Simulation summary

Compound  Space group  Theory  Remark  Mixing energy relative to Ba₂Ca₂SbBiS and Pb₂Ca₂SbBiS in the I4mm structure [meV atom⁻¹]
BaPbCa2SbBiS  I4mm  r²SCAN  doubtful: the cell and its end members may not have kept one structure  -16.86